Calculated properties

When CuAg2AsO4 (space group P1, triclinic) is calculated with r2SCAN, the D_calc is 6.44 g/cm³, the E_hull (compound itself excluded from the hull) is 71 meV/atom and the E_coh is 3.75 eV per atom.